- a-Si3N4 with an areal density of 4.3 per nm² for NH2 and 4.3 per nm² for NH, reaction [C4H11O3Si]* + Mo(CO)6 → [C4H11O3Si]Mo(CO)5* + CO at a full inhibitor layer of butyltrihydroxysilane (bound by Si(nBu)(OH)3 + NH2* → SiC4H11O3* + NH3; 3.4 per nm²), less one molecule per cell,, in-plane cell area 1.16 nm², pressure of the gas 10 Pa: transition-state theory on optB88-vdW//r2SCAN+rVV10 (remark: not checked against measurements; an unconfirmed saddle; its edge-sharing tetrahedra may be unusually reactive; one patch of a glass that a learned potential made; the reference layer relaxed to a lower form; the separated products may be too high; the slab has a lower form; with estimated vibrations) log10(r_net / s⁻¹) per site at 150 °C, competing reactions neglected -5.5, log10(r_net / s⁻¹) per site at 250 °C, competing reactions neglected -4.5, log10(r_net / s⁻¹) per site at 350 °C, competing reactions neglected -3.9
- clean C54-TiSi2(001), surface Ti atom (bonded to H and 8 Si, and to P of the adsorbate; level with the adsorbate-free surface's top heavy atom) beside reacted PH3 (split into PH2 (on Si and Ti) and H (on Si and Ti)), surface coverage 0.64 nm⁻²: r2SCAN ΔSCF on r2SCAN+rVV10 geometries (remark: its lab check passed, but had no case like this; the thin slab distorts; the surface is metastable, as it has a lower form; other products may be lower) binding energy offset of the titanium 2p3/2 photoemission peak from the substrate's own peak 0.50 eV, initial-state term of ΔE_B(Ti 2p3/2) relative to the substrate line 0.81 eV, final-state contribution to the Ti 2p3/2 core-level shift relative to the substrate peak -0.31 eV
- the reaction Mo((CH3)3CN)2(N(CH3)2)2* → Mo((CH3)3CN)2(N(CH3)2)* + N(CH3)2* on Si-terminated hexagonal MoSi2(10-11): harmonic transition-state theory on r2SCAN+rVV10//rev-vdW-DF2 (remark: the same calculation in rev-vdW-DF2 missed its lab check on barriers) log10 of the forward rate constant in s⁻¹ at 200 °C 12.2, log10 of the forward rate constant in s⁻¹ at 300 °C 12.4, log10 of the forward rate constant in s⁻¹ at 400 °C 12.5, log10 of the backward rate constant in site⁻¹ s⁻¹ at 300 °C and unit coverages -5.1, log10 of the fraction of gas-phase collisions with the surface that lead to reaction at 300 °C 0.0
- polar orthorhombic (Pca21) ZrO2 with Mg on 3.12% of the cation sites and Mo on 3.12% of the cation sites, stress-free, one quasi-random Zr30MgMoO64 cell, single domain, axis 1 the long one and 3 along the polarization as counted from fluorite: HSE (remark: not checked against measurements) C44 80 GPa, C55 61 GPa, C66 101 GPa
- gas-phase dissociative electron attachment e⁻ + Zr(NMe2)(OH) → Zr(NMe2)⁻ + OH: ωB97M-V//ωB97X-D3(BJ) (remark: not checked against measurements; a ground state's spin is unsure; spin-contaminated) 0 K thermochemical threshold energy 5.01 eV
- adlayer of EtCp on Ni/Si-terminated NiSi(010) (axes b < a < c), simulation cell of 1.16 nm² in the surface plane: r2SCAN+rVV10//rev-vdW-DF2 (remark: not checked against measurements) average formation energy per adsorbate at a coverage of 0.9 nm⁻², relative to gas-phase CH4 and H2 5.75 eV, average formation energy per adsorbate at a coverage of 1.7 nm⁻², relative to gas-phase CH4 and H2 6.00 eV, average formation energy per adsorbate at a coverage of 2.6 nm⁻², relative to gas-phase CH4 and H2 6.08 eV, average formation energy per adsorbate at a coverage of 3.5 nm⁻², relative to gas-phase CH4 and H2 6.54 eV, average formation energy per adsorbate at a coverage of 4.3 nm⁻², relative to gas-phase CH4 and H2 7.13 eV
- SiMe3(NMe2) adsorbed on hydroxylated rutile SnO2(110), with 4.7 terminal OH and 4.7 bridging OH per nm², undissociated, 0.78 molecules/nm²: r2SCAN+rVV10 total Bader charge summed over the adsorbate atoms, net of nuclear charge 0.07 e, change in vacuum level on adsorption -0.39 eV
- LaPd in Cmcm, #63: RPBE + Boltzmann transport (remark: the same calculation in r2SCAN missed its lab check) EMFP at 295 K, ∥ a (ρλ product / phonon-limited resistivity) 6.44 nm, electron mean free path in the b direction at 295 K, as the ρλ product over the electron-phonon resistivity 6.67 nm, phonon-limited electron mean free path at 295 K along the c axis, calculated as ρλ divided by the phonon-limited resistivity 6.30 nm, current-weighted electron mean free path along the a axis at 295 K 6.90 nm, current-weighted electron mean free path along the b axis at 295 K 6.90 nm, current-weighted electron mean free path along the c axis at 295 K 6.48 nm
- gas-phase dissociative electron attachment e⁻ + TeMe(CF3) → Te(CF3)⁻ + CH3: r2SCAN-D4//ωB97X-D3(BJ) (remark: not checked against measurements) 0 K thermochemical threshold energy -0.39 eV
- the gas-phase reaction TiBr2 → TiBr + Br: a collision-limit estimate on ωB97M-V//PBE0-D3(BJ) (remark: not checked against measurements) common logarithm of an upper bound on the high-pressure-limit rate constant in s⁻¹ at 200 °C -29.3, common logarithm of an upper bound on the high-pressure-limit rate constant in s⁻¹ at 300 °C -21.4, common logarithm of an upper bound on the high-pressure-limit rate constant in s⁻¹ at 400 °C -15.8
- gas-phase reaction In(OiPr)3 → InH(OiPr)2 + Me2CO: CCSD(T)//PBE0-D3(BJ) (remark: not checked against measurements) one-step activation enthalpy at 298 K 125.4 kJ mol⁻¹
- CH3 on the (111) surface of nickel: r2SCAN+rVV10//rev-vdW-DF2 (remark: the same calculation in rev-vdW-DF2 missed its lab check on binding energies) harmonic free energy of adsorption at 10 Pa and 200 °C -0.94 eV, harmonic free energy of adsorption at 10 Pa and 300 °C -0.69 eV, harmonic free energy of adsorption at 10 Pa and 400 °C -0.45 eV